DFT results

With PBE, we obtain for a sheet of ZnSnO2 (remark: doubtful) an electron affinity of 2.1 eV. Calculations on a sheet of Sb4Se3Te3 with PBEsol yield an electron affinity of 4.8 eV. With PBE, we obtain for a sheet of As2S3Sb2Te3 an electron affinity of 4.3 eV. With r²SCAN, we obtain for a sheet of CuTe2Cl (+2.4% biaxial strain in its plane) an electron affinity of 4.2 eV. Calculations on a sheet of GeS (-0.5% biaxial strain in its plane) with PBE yield an electron affinity of 3.4 eV. Calculations on a sheet of Mo3Se5Te with r²SCAN (remark: doubtful) yield an electron affinity of 3.8 eV. With PBEsol, we obtain for a sheet of BiS3Sb (uniaxially strained in-plane by -1.5%, normal to a shortest lattice vector) (remark: doubtful) an electron affinity of 5.2 eV. Calculations on a sheet of Mo2S3Se with PBE (remark: doubtful) yield an electron affinity of 4.0 eV. With PBEsol, we obtain for a sheet of Bi3SbTe6 an electron affinity of 4.4 eV. With LDA, we obtain for a sheet of InS (on the lattice of InSe) an electron affinity of 5.1 eV. Calculations on a sheet of HfSeTe with r²SCAN yield an electron affinity of 4.7 eV. Calculations on a sheet of diarsenic trisulfide with PBE+D3(BJ) yield an electron affinity of 3.4 eV.